Formula	Symmetry	Case	Functional	Calculated band-gap energy [eV]	lab value
YLuZr	P3m1, trigonal	-	HSE06	0.0	-
LiFe$_{2}$IO$_{6}$	R3, rhombohedral	-	PBEsol+DMFT	3.6	-
AlVO$_{4}$	F$\bar{4}$3m, cubic	at a pressure of 4.5 GPa	HSE06	5.2	-
SiGe	P3m1, trigonal	-	TASK	0.9	Si0.5Ge0.5 (alloy, amorphous): optical gap = 1.45 eV (film, hydrogenated a-Si,Ge:H, about 50 at.% Ge, glow discharge, Tauc plot)